Computed values

HSE06-D3(BJ)//r2SCAN+rVV10 gives the reaction O-[C4H12NSi]* + Mo(NMe2)4 → O-Mo(NMe2)3* + [C4H12NSi]NMe2 (Mo(NMe2)4 = tetrakis(dimethylamido)molybdenum) at a full inhibitor layer of bis(dimethylamino)dimethylsilane (bound by SiMe2(NMe2)2 + H* → SiC4H12N* + C2H7N; 2.1 per nm²) on amorphous SiO2 surface with an OH density of 4.1 nm⁻² (1.45 nm² of surface per supercell) (remark: not checked against measurements; its electronic state is in doubt; one patch of a glass that a learned potential made; the slab has a lower form) a final-state energy with products adsorbed, relative to reactants at infinite separation of 1.13 eV. rev-vdW-DF2//r2SCAN+rVV10 predicts that the reaction [C2H5S2]* + Ru(tmm)(CO)3 → [C2H5S2]Ru(tmm)(CO)2* + CO (Ru(tmm)(CO)3 = tricarbonyl(trimethylenemethane)ruthenium) at a full inhibitor layer of 1,2-ethanedithiol (bound by ethanedithiol → C2H5S2* + ½ H2; 3.4 per nm²) on TiN(100) (clean surface) (1.78 nm² of surface per supercell) (remark: not checked against measurements; its electronic state is in doubt; the reference layer relaxed to a lower form) has a final-state energy with products adsorbed, relative to reactants at infinite separation of 0.60 eV and an energy of the separated products relative to the separated reactants of 0.68 eV. ωB97M-V//r2SCAN+rVV10 gives the reaction acetone → acetone* (bound by its C and its O) on amorphous HfO2 surface with an OH density of 6.7 nm⁻² (1.19 nm² of surface per supercell) (remark: not checked against measurements; one patch of a glass that a learned potential made) a final-state energy with products adsorbed, relative to reactants at infinite separation of -0.68 eV. r2SCAN+rVV10 predicts that the reaction Hf(NMe2)4 → C8H23HfN4* + H* (by C-H scission; Hf(NMe2)4 = tetrakis(dimethylamido)hafnium) at a full inhibitor layer of CF3C2H4SH (bound by CF3C2H4SH → C3H4SF3* + ½ H2; 5.7 per nm²), less one molecule per cell, on bare (0001) face of ruthenium (1.57 nm² of surface per supercell) (remark: not checked against measurements; a product has no bond to the surface, and might desorb; the reference layer relaxed to a lower form) has a final-state energy with products adsorbed, relative to reactants at infinite separation of 0.26 eV. r2SCAN+rVV10 predicts that the reaction MoF6 → MoF4* + F* + F* at a full inhibitor layer of ethanol (bound by EtOH → C2H5O* + ½ H2; 5.9 per nm²) on bare Mo(110) (1.54 nm² cell) (remark: not checked against measurements; the inhibitors move aside, over an unknown barrier) has a final-state energy with products adsorbed, relative to reactants at infinite separation of -4.24 eV. optB88-vdW//r2SCAN+rVV10 gives the reaction C5H7O2* + H2O → Hacac + OH* at a full inhibitor layer of acetylacetone (enol) (bound by Hacac + OH* → C5H7O2* + H2O; 2.5 per nm²) on Ru(0001) surface covered by disordered RuO2 with 3.8 OH/nm² (Ru native-oxide model) (1.57 nm² of surface per supercell) (remark: r2SCAN+rVV10 missed its lab check on layers' densities and losses; its electronic state is in doubt; one patch of a glass that a learned potential made) an energy of the separated products relative to the separated reactants of 0.76 eV and a ΔE_rxn (separated reactants → separated products, surface annealed) of 0.60 eV. r2SCAN+rVV10 gives the reaction [C4H9O3P]H* + Hf(NMe2)4 → [C4H9O3P]Hf(NMe2)3* + HNMe2 (Hf(NMe2)4 = tetrakis(dimethylamido)hafnium) at a full inhibitor layer of butylphosphonic acid (bound by BuPO3H2 + OH* → PC4H10O3* + H2O; 1.4 per nm²), less one molecule per cell, on amorphous WO3 with an OH density of 4.1 nm⁻², as a model of native W oxide (1.46 nm² of surface per supercell) (remark: not checked against measurements; may be too low, as electrons probably enter the slab's coarsely sampled conduction band; one patch of a glass that a learned potential made) a final-state energy with products adsorbed, relative to reactants at infinite separation of -2.99 eV and an energy of the separated products relative to the separated reactants of -1.83 eV. r2SCAN+rVV10 predicts that the reaction [C6H5N]H* + SiH2(NEt2)2 → [C6H5N]SiH2(NEt2)* + HNEt2 (SiH2(NEt2)2 = bis(diethylamino)silane) at a full inhibitor layer of aniline (bound by aniline → C6H6N* + ½ H2; 5.4 per nm²), less one molecule per cell, on bare (111) face of copper (1.48 nm² of surface per supercell) (remark: not checked against measurements) has a final-state energy with products adsorbed, relative to reactants at infinite separation of 1.61 eV and an energy of the separated products relative to the separated reactants of 1.34 eV.